amorphous InGaZnO4 (a-InGaZnO4), In atom (neighbours O at 2.11, 2.15, 2.17, 2.17, 2.21 and 2.34 Å; nearest metal Zn at 3.06 Å; 5.49 Å from the defect) at an O vacancy holding one H (charge 0; as H on metal; the missing O was bonded to 1 In and 3 Zn; nearest metals In at 1.6 Å, Zn at 2.2 Å, Zn at 2.3 Å, Zn at 3.0 Å and In at 3.2 Å)
functional: HSE06 on r2SCAN geometries
remark: a learned potential made the glass; it may ionize in a larger cell; this form is never the stable one in HSE06
net s spin on the atom (in its PAW sphere): 0.007 electrons
net p spin on the atom (in its PAW sphere): 0.004 electrons
net d spin on the atom (in its PAW sphere): 0.001 electrons

amorphous Ga-Zn oxide (Ga:Zn = 1:1), O atom (neighbours Ga at 1.93 Å (which has 3 O), Zn at 1.96 Å (3 O), Zn at 2.01 Å (4 O), Zn at 2.18 Å (6 O); 2.59 Å from the defect) at an O vacancy holding one H (charge 0; as H on metal; the missing O was bonded to 2 Ga and 2 Zn; nearest metals Ga at 1.8 Å, Ga at 1.8 Å, Zn at 2.3 Å, Zn at 2.3 Å and Zn at 3.5 Å)
functional: LAK on r2SCAN geometries
remark: a learned potential made the glass; this form is never the stable one in HSE06
net s spin on the atom (in its PAW sphere): 0.008 electrons
net p spin on the atom (in its PAW sphere): 0.062 electrons

amorphous In-Ga-Zn-O (In:Ga:Zn = 1:1:2), In atom (neighbours O at 2.06, 2.07, 2.10, 2.15 and 2.16 Å; nearest metal Zn at 3.00 Å; 4.77 Å from the defect) at an O vacancy (charge +1; the missing O was bonded to 1 In and 2 Ga; nearest metals Ga at 1.8 Å, In at 2.3 Å, Ga at 3.0 Å, Zn at 3.1 Å and Ga at 3.4 Å)
functional: LAK on r2SCAN geometries
remark: a learned potential made the glass; it may ionize in a larger cell; this form is never the stable one in HSE06
net s spin on the atom (in its PAW sphere): 0.011 electrons
net p spin on the atom (in its PAW sphere): 0.006 electrons
net d spin on the atom (in its PAW sphere): 0.002 electrons

amorphous In-Ga-Zn-O (In:Ga:Zn = 3:1:1), In atom (neighbours O at 2.01, 2.04, 2.12, 2.23 and 2.31 Å; nearest metal In at 3.27 Å; 2.28 Å from the defect) at an O vacancy (charge +1; the missing O was bonded to 3 In; nearest metals In at 2.0 Å, In at 2.1 Å, In at 2.3 Å, In at 3.3 Å and Ga at 3.6 Å)
functional: DFT-r2SCAN
remark: a learned potential made the glass; it may ionize in a larger cell; this form is never the stable one in HSE06
net s spin on the atom (in its PAW sphere): 0.005 electrons
net p spin on the atom (in its PAW sphere): 0.002 electrons
net d spin on the atom (in its PAW sphere): 0.002 electrons

amorphous Ga2O3 (a-Ga2O3), Ga atom (neighbours O at 1.85, 1.85, 1.87 and 1.88 Å; nearest metal Ga at 3.09 Å; 4.12 Å from the defect) at an O vacancy (charge +1; the missing O was bonded to 3 Ga; nearest metals Ga at 1.8 Å, Ga at 2.1 Å, Ga at 3.0 Å, Ga at 3.2 Å and Ga at 3.3 Å)
functional: HSE06 on r2SCAN geometries
remark: a learned potential made the glass; this form is never the stable one in HSE06
net s spin on the atom (in its PAW sphere): 0.002 electrons
net p spin on the atom (in its PAW sphere): 0.002 electrons
net d spin on the atom (in its PAW sphere): 0.000 electrons

amorphous In-Zn-O with In:Zn = 2:1, Zn atom (neighbours O at 1.97, 1.98, 1.98 and 2.01 Å; H at 1.72 Å; nearest metal Zn at 2.80 Å; 1.72 Å from the defect) at interstitial H (charge 0; as H on metal; nearest metals Zn at 1.7 Å, In at 2.3 Å, Zn at 2.4 Å, Zn at 2.6 Å and In at 3.2 Å)
functional: DFT-r2SCAN
remark: a learned potential made the glass; the structure isn't a minimum in HSE06; this form is never the stable one in HSE06
net s spin on the atom (in its PAW sphere): -0.014 electrons
net p spin on the atom (in its PAW sphere): -0.010 electrons
net d spin on the atom (in its PAW sphere): 0.104 electrons

amorphous In-Zn-O with In:Zn = 1:1, In atom (neighbours O at 2.07, 2.11, 2.12, 2.18 and 2.52 Å; nearest metal In at 3.10 Å; 2.43 Å from the defect) at an O vacancy (charge +1; the missing O was bonded to 4 In; nearest metals In at 2.1 Å, In at 2.3 Å, In at 2.4 Å, In at 2.4 Å and Zn at 3.3 Å)
functional: LAK on r2SCAN geometries
remark: a learned potential made the glass; it may ionize in a larger cell; this form is never the stable one in HSE06
net s spin on the atom (in its PAW sphere): 0.006 electrons
net p spin on the atom (in its PAW sphere): 0.000 electrons
net d spin on the atom (in its PAW sphere): 0.002 electrons

amorphous In-Ga-Zn-O (In:Ga:Zn = 2:1:2), O atom (neighbours Ga at 1.84 Å (which has 4 O), In at 2.07 Å (4 O), In at 2.26 Å (7 O); 2.46 Å from the defect) at an O vacancy (charge +1; the missing O was bonded to 1 In, 1 Ga and 1 Zn; nearest metals Zn at 1.8 Å, In at 1.9 Å, Ga at 2.4 Å, Zn at 3.0 Å and In at 3.3 Å)
functional: HSE06 on r2SCAN geometries
remark: a learned potential made the glass; this form is never the stable one in HSE06
net s spin on the atom (in its PAW sphere): 0.006 electrons
net p spin on the atom (in its PAW sphere): 0.062 electrons

amorphous In-Ga-O with In:Ga = 1:2, Ga atom (neighbours O at 1.89, 1.91, 1.92, 1.95 and 1.96 Å; nearest metal Ga at 2.93 Å; 4.8 Å from the defect) at an O vacancy (charge +1; the missing O was bonded to 1 In and 3 Ga; nearest metals Ga at 1.8 Å, Ga at 1.8 Å, Ga at 2.3 Å, In at 2.8 Å and Ga at 3.1 Å)
functional: LAK on r2SCAN geometries
remark: a learned potential made the glass; this form is never the stable one in HSE06
net s spin on the atom (in its PAW sphere): 0.002 electrons
net p spin on the atom (in its PAW sphere): 0.002 electrons
net d spin on the atom (in its PAW sphere): 0.001 electrons

amorphous In-Ga-Zn-O (In:Ga:Zn = 1:4:1), In atom (neighbours O at 2.08, 2.13, 2.15, 2.25 and 2.27 Å; nearest metal Ga at 2.85 Å; 2.31 Å from the defect) at an O vacancy (charge +1; the missing O was bonded to 1 In, 2 Ga and 1 Zn; nearest metals Ga at 1.8 Å, In at 2.3 Å, Zn at 2.7 Å, Ga at 2.8 Å and Zn at 3.2 Å)
functional: LAK on r2SCAN geometries
remark: a learned potential made the glass; this form is never the stable one in HSE06
net s spin on the atom (in its PAW sphere): 0.032 electrons
net p spin on the atom (in its PAW sphere): 0.028 electrons
net d spin on the atom (in its PAW sphere): 0.009 electrons

amorphous Ga-Zn-O with Ga:Zn = 1:2, O atom (neighbours Ga at 1.83 Å (which has 4 O), Zn at 1.93 Å (4 O), Zn at 2.00 Å (4 O); 2.56 Å from the defect) at interstitial H (charge 0; as H on metal; nearest metals Zn at 1.9 Å, Zn at 1.9 Å, Zn at 2.8 Å, Ga at 2.9 Å and Ga at 3.4 Å)
functional: DFT-r2SCAN
remark: a learned potential made the glass; the structure isn't a minimum in HSE06; this form is never the stable one in HSE06
net s spin on the atom (in its PAW sphere): 0.001 electrons
net p spin on the atom (in its PAW sphere): 0.043 electrons

amorphous In-Ga-Zn-O (In:Ga:Zn = 1:3:2), O atom (neighbours Ga at 1.84 Å (which has 5 O), Zn at 1.93 Å (4 O), Zn at 1.96 Å (4 O); 2.49 Å from the defect) at interstitial H (charge 0; as H on metal; nearest metals Zn at 1.8 Å, Ga at 1.9 Å, Ga at 2.8 Å, Ga at 2.8 Å and Zn at 3.1 Å)
functional: LAK on r2SCAN geometries
remark: a learned potential made the glass; this form is never the stable one in HSE06
net s spin on the atom (in its PAW sphere): 0.002 electrons
net p spin on the atom (in its PAW sphere): 0.115 electrons